First-principles data

Formula, Space group, Case, Functional, Result, experimental value
InSe, Pnnm, temperature: 300, Boltzmann equation in r²SCAN+rVV10, "directionally averaged lattice thermal conductivity κL at room temperature from the r2SCAN phonon BTE 3.74 W m-1 K-1; lattice thermal conductivity along the least conductive direction at room temperature (BTE, r2SCAN) 2.37 W m-1 K-1; lattice thermal conductivity anisotropy ratio κ_max/κ_min at room temperature (BTE, r2SCAN) 1.96; ⟨Γ/ω⟩ (phonon BTE, r2SCAN, 300 K) 1.54 %; fraction of the phonon thermal conductivity carried by interband tunneling at room temperature (r2SCAN BTE) 2.16 %", "InSe (γ, R3m): thermal conductivity 10.42 W/(m K) (in the basal plane)"
Al₄Ti₃O₁₂, "C2/m, No. 12", temperature: 300, Boltzmann equation in r²SCAN, "directionally averaged lattice thermal conductivity κL at room temperature from the r2SCAN phonon BTE 8.14 W m-1 K-1; lowest directional κL at room temperature (r2SCAN) 4.10 W m-1 K-1; lattice thermal conductivity anisotropy ratio κ_max/κ_min at room temperature (BTE, r2SCAN) 3.49; ⟨Γ/ω⟩ (phonon BTE, r2SCAN, 300 K) 3.39 %; fraction of the phonon thermal conductivity carried by interband tunneling at room temperature (r2SCAN BTE) 11.53 %", -